Simulation summary

a-Ga-Zn-O (cation ratio Ga:Zn = 1:5), Zn atom (bonded to 4 O; 2.81 Å from the defect) at interstitial H (charge +1; as a hydroxyl; nearest metals Zn at 2.4 Å, Ga at 2.5 Å, Zn at 2.6 Å, Ga at 2.6 Å and Zn at 2.8 Å) by r2SCAN (remark: such values missed their lab check; a learned potential made the glass) => QCC C_Q for Zn-67 21.4 MHz, EFG tensor asymmetry 0.72
low-cristobalite SiO₂(101) surface with 4.9 F per 100 Å², etch step (*O)SiF3 + CF3(g) → *O• + SiF3(CF3)(g) (CF3• breaking the last Si-O back bond, from the Si side; once the site has reacted with 2 HF), periodic slab with a lateral area of 1.63 nm² by RPBE//r²SCAN+rVV10 (remark: r2SCAN+rVV10 missed its lab check on barriers; a lower path may exist; semilocal DFT tends to lower or remove radicals' barriers) => energy barrier from the adsorbed reactants to the transition state 2.22 eV, transition-state energy relative to the separated reactants 2.37 eV, ΔE‡_rev (adsorbed products → TS) 0.34 eV, overall activation energy (maximum energy rise from any state to any later state, desorption included) 2.37 eV
amorphous In-Ga-Zn oxide (In:Ga:Zn = 4:1:1), In atom (bonded to 6 O at 2.12 to 2.34 Å), defect-free, quenched sample 6 by r²SCAN with semicore states (remark: such values missed their lab check, which had only other elements; a learned potential made the glass) => quadrupole coupling constant C_Q of ¹¹⁵In -208 MHz
a-Ga-Zn-O (cation ratio Ga:Zn = 1:1), O atom (bonded to 1 Ga and 3 Zn; 3.98 Å from the defect) at an O vacancy holding two H (charge 0; as two H on metals; the missing O was bonded to 2 Ga and 1 Zn; nearest metals Ga at 1.7 Å, Ga at 2.9 Å, Ga at 3.1 Å, Zn at 3.6 Å and Ga at 3.7 Å) by r2SCAN (remark: not checked against measurements; a learned potential made the glass; includes a lasting rearrangement of the glass; with the core hole its sign may differ) => initial-state O 1s core-level binding energy shift relative to the O average in the defect-free film 0.18 eV, initial-state chemical shift of the O 1s XPS binding energy from the same atom's defect-free value 0.00 eV
amorphous InGaZnO_x (In/Ga/Zn molar ratio 1/4/1), Ga atom (bonded to 5 O; 2.48 Å from the defect) at interstitial H (charge -1; as a hydroxyl; nearest metals Zn at 2.4 Å, Ga at 2.5 Å, In at 2.6 Å, Zn at 2.7 Å and Zn at 2.7 Å) by LAK on r²SCAN geometries (remark: such values missed their lab check; a learned potential made the glass; it may ionize in a larger cell; metals trap two of the electrons, and in HSE06 such forms are almost never as stable as charge +1) => C_Q(⁷¹Ga) -25.6 MHz
additional tantalum atom in the amorphous Cu₅₀Zr₅₀ matrix, initially placed in the largest voids and relaxed, averaged over sites by PBEsol on r²SCAN geometries (remark: not checked against measurements; a learned potential made the glass) => E_sol vs. bulk Ta 1.15 eV, insertion energy at the transition state of the easiest hop, with respect to bulk Ta 2.07 eV
amorphous InGaZnO_x (In/Ga/Zn molar ratio 2/1/3), Zn atom (bonded to 4 O; 3.82 Å from the defect) (the higher in coupling of 2 such) at interstitial H (charge +1; as a hydroxyl; nearest metals Ga at 2.4 Å, In at 2.5 Å, Zn at 2.6 Å, Zn at 2.7 Å and In at 3.2 Å) by HSE06 on r²SCAN geometries (remark: such values missed their lab check; a learned potential made the glass; includes a lasting rearrangement of the glass) => QCC C_Q for Zn-67 33.1 MHz
clean (110) surface of molybdenum, band of the symmetric N-C stretch of CH3 bonded to N (one mode per cell) at the reacting site before the step NMe2* + H* → HNMe2 (earlier: HNMe2 dissociates at a bond to H), lateral cell size 1.1 nm² by r²SCAN+rVV10 (remark: not checked against measurements) => IR intensity per cell with the field normal to the surface 8.9 km/mol
h-BN (P6₃/mmc), magnesium at the boron position, at the measured lattice, charge 0, spin 1/2, about C1 symmetry, nucleus: B with 3 N at 1.42 to 1.45 Å, 1.42 Å from the atom with the most spin by HSE06 => ¹¹B quadrupolar coupling constant CQ 3.68 MHz, asymmetry parameter of the electric-field-gradient (EFG) tensor 0.18, site spin magnetisation (Voronoi-cell integration) 0.002 electrons, net s-electron spin within the atom's projector augmented-wave sphere -0.003 electrons, p-orbital spin population in the atom's PAW sphere -0.004 electrons
product complex of the vapor-phase ligand redistribution RuOF₄ + Zn(C₂H₅)₂ → RuO(C₂H₅)F₃ + Zn(C₂H₅)F, spin multiplicity 1 by r²SCAN-D4//ωB97X-D3(BJ) (remark: not checked against measurements) => 298 K enthalpy referenced to the isolated reactants -257.9 kJ/mol
a-In-Ga-O (cation ratio In:Ga = 1:1), random atom, pristine structure by r²SCAN ΔSCF (remark: not checked against measurements; a learned potential made the glass) => average Ga 2p chemical shift from the mean gallium binding energy in the defect-free film (16 sites) -0.04 eV, Ga 2p BE shift vs. the defect-free film's Ga mean (lowest of 16 sites) -0.40 eV, Ga 2p core-level binding energy shift relative to the Ga average in the defect-free film (maximum over 16 sites) 0.30 eV, 1-sigma scatter of the gallium 2p core-electron binding energy shift (ΔCEBE) across 16 sites 0.22 eV, ΔEB(Ga 2p) relative to the Ga average in the defect-free film (mean of the 9 sites coordinated to 4 O) 0.05 eV, ΔEB(Ga 2p) relative to the Ga average in the defect-free film (mean of the 6 sites coordinated to 5 O) -0.14 eV
amorphous InGaZnO_x (In/Ga/Zn molar ratio 3/2/1), O atom (neighbours Ga at 1.86 Å (which has 4 O), Zn at 1.92 Å (4 O), In at 2.15 Å (5 O); 2.91 Å from the defect) at an O vacancy (charge 0; the missing O was bonded to 3 In; nearest metals In at 1.7 Å, In at 2.0 Å, In at 2.3 Å, Ga at 3.0 Å and Ga at 3.5 Å) by HSE06 ΔSCF on r²SCAN geometries (remark: not checked against measurements; a learned potential made the glass) => XPS chemical shift ΔEb of the O 1s level relative to its mean in the defect-free film 0.00 eV
the reaction Ru(CH3)Cp(CO)2* → Ru(cyclo[CCHCHCHCH])(CH3)(CO)2* + H* on Ru(0001) precovered with 7.5 CO per nm², 1.59 nm² cell by harmonic transition-state theory on RPBE//rev-vdW-DF2 (remark: may be too fast, as any rise to the separated fragments isn't counted; the reactant is unbound in this method, so this means little) => log10 of the forward rate constant in s⁻¹ at 200 °C 4.6, log10 of the forward rate constant in s⁻¹ at 300 °C 6.1, log10 of the forward rate constant in s⁻¹ at 400 °C 7.1
Mo₃Al (Pm-3n), gold at the aluminum position, Δμi ≤ 0 and vacancy E_f ≥ 0 as the only bounds on the rich limits, no limits from other compounds by optB86b-vdW on r²SCAN geometries (remark: not checked against measurements) => solution energy of Au under Mo-rich conditions, relative to bulk Au 0.64 eV, solution energy of Au under Al-rich conditions, relative to bulk Au 1.55 eV
tin cluster containing 3 atoms, supported on rhodium(111), most stable configuration found, no reaction with the surface by PBEsol (remark: the same calculation in r2SCAN+rVV10 missed its lab check; the program warned about an electronic state) => per-atom atomization energy of the supported cluster, to free atoms and the bare surface 5.09 eV
gas-phase ligand exchange ScCp2Cl + Al(CH3)3 → Sc(CH3)Cp2 + Al(CH3)2Cl by PW6B95-D3(BJ)//ωB97X-D3(BJ) (remark: not checked against measurements) => enthalpy of reaction at 298 K 64.7 kJ/mol